Calculated properties

crystal & symmetry & method & mixing enthalpy with respect to R32 Cr$_{3}$Mo$_{3}$Ge$_{2}$ and R32 V$_{3}$Cr$_{3}$Ge$_{2}$ [meV atom⁻¹] \\
\hline
V$_{5}$Cr$_{6}$MoGe$_{4}$ & C2 & MACE-MPA-0 (machine-learned potential) & -2.398 \\